Simulation summary

orthorhombic Na2PbBr4 in Cmmm was studied in r²SCAN+rVV10, where its ΔHf equals -1.46 eV atom⁻¹.
orthorhombic Ca2Zn5Al3 in Ibam was studied in r2SCAN, where its reflectivity for light of wavelength 450 nm equals 50 %, its reflectivity for light of wavelength 550 nm equals 54 %, its reflectivity for light of wavelength 633 nm equals 55 % and its reflectivity for light of wavelength 650 nm equals 57 %.